At the r2SCAN+rVV10 level, GaMe3 adsorbed on fluorinated monoclinic ZrO2(001), with 7.5 bridging F per nm² (coverage 0.93 per nm², intact) (remark: not checked against measurements) shows an adsorbate binding energy Eb (more negative = stronger binding) of -1.06 eV.
According to RPBE-D3//r2SCAN+rVV10, RuCp2 adsorbed on fluorinated rutile GeO2(110), with 5.6 terminal F and 5.6 bridging F per nm² (coverage 0.93 per nm², intact) (remark: not checked against measurements; the gap nearly closes, so it's sensitive to the cell and method; depends on the slab's thickness) has an adsorbate binding energy Eb (more negative = stronger binding) of -1.09 eV.
According to RPBE-D3//r2SCAN+rVV10, HfCp(NMe2)3 adsorbed on bare InP(110) (coverage 0.68 per nm², intact) (remark: the same calculation in r2SCAN+rVV10 missed its lab check) has an adsorbate binding energy Eb (more negative = stronger binding) of -1.08 eV.
According to RPBE//rev-vdW-DF2, Al(N(CH3)2)3 adsorbed on Al/Sc-terminated Al3Sc(111) precovered with 6.9 Cl per nm² (2.03 nm² cell) (remark: the same calculation in rev-vdW-DF2 missed its lab check on clean surfaces; the layer rearranges into a higher form than its reference, and a lower one may exist) has an adsorption energy ΔE_ads (exothermic negative) of 1.50 eV and a weakening of adsorption relative to the clean surface (positive if weaker) of 1.82 eV.
At the rev-vdW-DF2 level, the Si-terminated HfSi(210) slab (bulk axes b < c < a) with adsorbed cyclic C(CH3)(SiCl3)CHCHCHCH (remark: this method missed its lab check) shows an adsorption energy ΔE_ads (exothermic negative) of -1.22 eV and an E_f (vs. CH4(g), SiH4(g), HCl(g), H2(g)) of 2.81 eV.
According to RPBE-D3//r2SCAN+rVV10, AsH3 adsorbed on Ge(100)-(2×1), with one OH and one H on each dimer, and every OH on the same side of the row (coverage 0.78 per nm², intact) (remark: not checked against measurements) has an adsorbate binding energy Eb (more negative = stronger binding) of -0.28 eV.
According to RPBE//rev-vdW-DF2, Al(C2H5)3 adsorbed on Al-terminated RuAl(100) carrying 3.1 preadsorbed C5H5 per nm² (1.61 nm² cell) (remark: the same calculation in rev-vdW-DF2 missed its lab check on clean surfaces) has an adsorption energy ΔE_ads (exothermic negative) of 0.40 eV.
According to r2SCAN+rVV10, MoO2Cl2 adsorbed on Si(111)-(1×1)-F with monolayer F termination of the top Si atoms (coverage 0.87 per nm², intact) (remark: not checked against measurements; an idealized termination) has an adsorbate binding energy Eb (more negative = stronger binding) of -0.46 eV.
At the RPBE//rev-vdW-DF2 level, H2O on CH2CHCHCH2/Ru(0001) at a precoverage of 2.0 CH2CHCHCH2/nm² (1.02 nm² cell) (remark: the same calculation in rev-vdW-DF2 missed its lab check on clean surfaces) shows an adsorption energy ΔE_ads (exothermic negative) of 0.00 eV and a weakening of adsorption relative to the clean surface (positive if weaker) of 0.17 eV.
At the rev-vdW-DF2//r2SCAN+rVV10 level, adsorbed NF3 on hydroxylated bixbyite-type In2O3(111), 3.4 bridging OH/nm² (coverage 0.56 per nm², intact) (remark: not checked against measurements; at best metastable, as a reacted form is lower in r2SCAN+rVV10) shows an adsorbate binding energy Eb (more negative = stronger binding) of -0.24 eV.
At the r2SCAN+rVV10//rev-vdW-DF2 level, chd adsorbed on Si/Ti-terminated Ti5Si3(0001) (chd: 1,3-cyclohexadiene) (remark: the same calculation in rev-vdW-DF2 missed its lab check; run without spin, with rev-vdW-DF2's change with spin added; the program warned about an electronic state) shows an adsorption energy ΔE_ads (exothermic negative) of -2.68 eV and a formation energy with CH4(g) and H2(g) as reference states of 4.72 eV.
According to RPBE-D3//r2SCAN+rVV10, ZrCl4 adsorbed on AlN(10-10) whose surface Al and N atoms each bind a single F and a single H, respectively (coverage 1.08 per nm², intact) (remark: not checked against measurements) has an adsorbate binding energy Eb (more negative = stronger binding) of -1.00 eV.
At the r2SCAN+rVV10//rev-vdW-DF2 level, RhH(CO)4 adsorbed on the Rh(111) surface precovered with 7.9 × 10^14 O atoms/cm² (1.01 nm² cell) (remark: the same calculation in rev-vdW-DF2 missed its lab check on clean surfaces; a ligand is bound by another atom than usual; the layer rearranges into a higher form than its reference, and a lower one may exist; an adsorbed state may be short-lived; it may split as it lands; the search may have missed a lower arrangement of the layer; the slab's lower magnetic state isn't used) shows an adsorption energy ΔE_ads (exothermic negative) of -2.42 eV.
According to r2SCAN+rVV10//rev-vdW-DF2, SiH3F adsorbed on Si-terminated ZrSi2(021) (axes c < a < b) (remark: the same calculation in rev-vdW-DF2 missed its lab check) has an adsorption energy ΔE_ads (exothermic negative) of -0.50 eV and a ΔEf (vs. HF(g), SiH4(g), H2(g)) of -1.65 eV.
At the HSE06-D3//r2SCAN+rVV10 level, HNMe2 adsorbed on amorphous Si3N4 with 4.3 F and 4.3 NH per nm² (coverage 0.86 per nm², intact) (remark: not checked against measurements; one small patch, and a learned potential made the glass; the surface is metastable, as it has a lower form) shows an adsorbate binding energy Eb (more negative = stronger binding) of -1.08 eV.
According to RPBE//rev-vdW-DF2, H2O2 adsorbed on the (111) face of iridium with an existing adlayer of 1.9 EtCp/nm² (1.61 nm² cell) (remark: the same calculation in rev-vdW-DF2 missed its lab check on clean surfaces) has an adsorption energy ΔE_ads (exothermic negative) of 0.17 eV.
According to rev-vdW-DF2, atomically adsorbed chlorine on C-covered Mo3Si(110) (Si-terminated, initial C coverage 8.9 per nm²) (1.35 nm² cell) (remark: this method missed its lab check on clean surfaces; the surface itself rearranges; may include a further rebuilding of the surface) has an adsorption energy ΔE_ads (exothermic negative) of -3.68 eV and a weakening of adsorption relative to the clean surface (positive if weaker) of -0.34 eV.
According to r2SCAN+rVV10 in VASP, PH3 on the clean SrO-terminated tetragonal SrTiO3(001) surface (coverage 0.83 per nm², intact) (remark: not checked against measurements; the real surface's reconstruction is left out) has an adsorbate binding energy Eb (more negative = stronger binding) of -0.41 eV.
According to RPBE-D3//r2SCAN+rVV10, MoO2Cl2 on a free-standing MoSe2 monolayer (coverage 0.66 per nm², intact) (remark: not checked against measurements) has an adsorbate binding energy Eb (more negative = stronger binding) of -0.53 eV.
At the r2SCAN+rVV10//rev-vdW-DF2 level, Ni(iPr-amd)2 adsorbed on Ni/Si-terminated NiSi(111) precovered with 3.9 CH3 per nm² (1.54 nm² cell, iPr-amd: N,N'-diisopropylacetamidinate) (remark: the same calculation in rev-vdW-DF2 missed its lab check on clean surfaces; an adsorbed state may be short-lived) shows an adsorption energy ΔE_ads (exothermic negative) of -1.17 eV.
According to HSE06-D3//r2SCAN+rVV10, MoCl5 on bare beta-Ga2O3(010) (coverage 0.73 per nm², intact) (remark: not checked against measurements; partly dissociated, with a bond stretched by over 18%; the gap nearly closes, so it's sensitive to the cell and method; the surface is metastable, as it has a lower form; at best metastable, as a reacted form is lower in r2SCAN+rVV10; a bond of the surface opens) has an adsorbate binding energy Eb (more negative = stronger binding) of -4.02 eV.
At the optB88-vdW//rev-vdW-DF2 level, additional Cl atom adsorbed on the Al-terminated (110) surface of Al3Ti carrying 11.4 preadsorbed Cl per nm² (1.4 nm² cell) (remark: the same calculation in rev-vdW-DF2 missed its lab check on clean surfaces; the surface itself rearranges; the layer rearranges into a lower form than its reference; an adsorbed state may be short-lived; may include a further rebuilding of the surface) shows an adsorption energy ΔE_ads (exothermic negative) of -2.98 eV and a weakening of adsorption relative to the clean surface (positive if weaker) of 0.71 eV.
According to HSE06-D3//r2SCAN+rVV10, W(CO)6 adsorbate on the clean (110) face of rutile-structured SnO2 (coverage 0.78 per nm², intact) (remark: not checked against measurements; depends on the slab's thickness) has an adsorbate binding energy Eb (more negative = stronger binding) of -1.19 eV.
According to ωB97M-V//r2SCAN+rVV10, octafluorocyclobutane adsorbed on bare GaAs(110) (coverage 0.74 per nm², intact) (remark: the same calculation in r2SCAN+rVV10 missed its lab check) has an adsorbate binding energy Eb (more negative = stronger binding) of -0.45 eV.
According to RPBE//rev-vdW-DF2, MoO2(acac)2 adsorbed on Mo(321) precovered with 9.0 NH per nm² (1.67 nm² cell, acac: acetylacetonate) (remark: the same calculation in rev-vdW-DF2 missed its lab check on clean surfaces; the layer rearranges into a higher form than its reference, and a lower one may exist; the search may have missed a lower arrangement of the layer) has an adsorption energy ΔE_ads (exothermic negative) of -0.70 eV.
At the r2SCAN+rVV10 level, W(NtBu)2(NMe2)2 adsorbed on bare TiN(111), ending in Ti (coverage 0.68 per nm², intact) (remark: this method missed its lab check; partly dissociated, with a bond stretched by over 18%; may include a change of the slab's magnetic state; the slab's magnetism is unchecked; the slab's magnetism is probably much exaggerated; at best metastable, as a reacted form is lower in r2SCAN+rVV10) shows an adsorbate binding energy Eb (more negative = stronger binding) of -4.78 eV.
According to optB88-vdW//rev-vdW-DF2, CuI adsorbate on Al/Cu-terminated θ-phase CuAl2(101) (remark: the same calculation in rev-vdW-DF2 missed its lab check) has an adsorption energy ΔE_ads (exothermic negative) of -3.23 eV and an E_form (ref. Cu(s), HI(g), H2(g)) of -1.65 eV.
According to rev-vdW-DF2//r2SCAN+rVV10, Hf(NEtMe)4 adsorbed on bare Si0.5Ge0.5(100), with buckled dimers (p(2×2)) (coverage 0.41 per nm², intact) (remark: the same calculation in r2SCAN+rVV10 missed its lab check; one random arrangement of the alloy) has an adsorbate binding energy Eb (more negative = stronger binding) of -3.19 eV.
At the HSE06-D3//r2SCAN+rVV10 level, CO adsorbed on a bare GaSb(110) slab (coverage 0.63 per nm², intact) (remark: the same calculation in r2SCAN+rVV10 missed its lab check) shows an adsorbate binding energy Eb (more negative = stronger binding) of -0.47 eV.
According to RPBE-D3//r2SCAN+rVV10, SiMe3Cl adsorbed on 4H-SiC(000-1), with one H on each top C atom (coverage 1.02 per nm², intact) (remark: not checked against measurements) has an adsorbate binding energy Eb (more negative = stronger binding) of -0.42 eV.
According to optB88-vdW//rev-vdW-DF2, Al(CH3)3 adsorbed on Al-terminated γ-TiAl(110) precovered with 8.8 CH3 per nm² (1.37 nm² cell) (remark: the same calculation in rev-vdW-DF2 missed its lab check on clean surfaces; the surface itself rearranges; an adsorbed state may be short-lived; it may split as it lands; the layer has a lower arrangement that the search missed; the search may have missed a lower arrangement of the layer; may include a further rebuilding of the surface; the layer is metastable) has an adsorption energy ΔE_ads (exothermic negative) of -0.63 eV.
At the rev-vdW-DF2 level, Mo(C6H6)2 adsorbed on Si-terminated tetragonal MoSi2(112) precovered with 4.8 H per nm² (1.65 nm² cell) (remark: this method missed its lab check on clean surfaces) shows an adsorption energy ΔE_ads (exothermic negative) of -1.11 eV and a weakening of adsorption relative to the clean surface (positive if weaker) of -0.07 eV.